First-principles data

evGW0@r2SCAN run on Cd2HgZn2Te5 [I-4m2] finished: calculated direct band gap = 1.588 eV
HISS run on β-tin selenide, external pressure of 1 GPa finished: calculated band gap = 0.51 eV [experiment: SnSe (Pnma) at ambient pressure: band gap 0.9 eV (indirect)]